crystal & space group & system & theory & remark & axial ⁹¹Zr hyperfine coupling b (A∥ = a + 2b) [MHz] \\
\hline
HfZrO4 & Pc & La on Hf's site, polar orthorhombic phase, Hf and Zr in alternate (001) planes, charge 0, spin 1/2, about C1 symmetry, nucleus: Zr with 7 O at 2.03 to 2.27 Å, 2.27 Å from the atom with the most spin & r2SCAN on HSE06 geometries & a lower, rearranged state exists; the defect's images may have set the spin's place; the isotropic part lacks core polarization; in a test radical the isotropic part was over 25% off the all-electron value & -0.60 \\
monoclinic O₂Zr & P2₁/c & Hᵢ-Oᵢ, charge 0, spin 1/2, about C1 symmetry, nucleus: Zr with 7 O at 2.04 to 2.30 Å, 2.22 Å from the atom with the most spin & PBEsol on HSE06 geometries & this charge is never the stable one; the isotropic part lacks core polarization & 0.39 \\